a-SiO₂ with a surface OH coverage of 4.1 per nm², reaction O-H* + Hf(OtBu)4 → O-Hf(OtBu)3* + tBuOH (Hf(OtBu)4 = tetrakis(tert-butoxo)hafnium) at a full inhibitor layer of acetic acid (bound by AcOH + OH* → C2H3O2* + H2O; 3.4 per nm²), less one molecule per cell,, supercell area of 1.45 nm² by ωB97M-V//r2SCAN+rVV10 (remark: not checked against measurements; an unconfirmed saddle; one patch of a glass that a learned potential made; the slab has a lower form) => apparent barrier (transition state vs. separated reactants) -0.96 eV, activation barrier from the adsorbed state 0.26 eV